First-principles data

Crystal & Space group & Case & Theory & Remark & Result \\
\hline
Ru2RhCo5 & P3m1 & Ni substituting for Co (next to 12 Co), 5% Ni & PBEsol & doubtful & a-axis length 2.589 Å; lattice parameter c 16.12 Å; average bond length at the dopant site (12 nearest neighbors) 2.513 Å; ΔV_atom/V_atom 0.073 % \\
YCu3Al2 & Cmcm & Zr substituting for Y, 1 in 4 & PBEsol & - & electronic density of states near the Fermi level (within about 0.4 eV) 0.448 states/eV per atom \\